Simulation summary

* an O vacancy with added N near the interface of amorphous HfO2 on amorphous InGa3Zn2O8, 1.0 Å into the amorphous HfO2 from interface 1: TASK (remark: one site in one model; the defect moves or rebonds away from this site; includes a wider rearrangement of the stack; the same calculation in HSE06 missed its lab check) +5/+4 trap level above the valence band edge of amorphous InGa3Zn2O8 1.43 eV, +4/-1 trap level above the valence band edge of amorphous InGa3Zn2O8 1.57 eV
* oxygen interstitial near the heterointerface of an amorphous Al2O3 film on amorphous InGa3Zn2O8, 2.2 Å into amorphous InGa3Zn2O8 from interface 1, bonded to 1 Al + 1 In + 1 Zn at charge +2 and to 2 Al + 1 Ga + 1 Zn at charge -2: HISS (remark: one site in one model; a metastable level in HSE06; the defect moves or rebonds away from this site; not converged with the cell's size; its depth differs with its charge; the same calculation in HSE06 missed its lab check) -1/-2 trap level above the valence band edge of amorphous InGa3Zn2O8 1.64 eV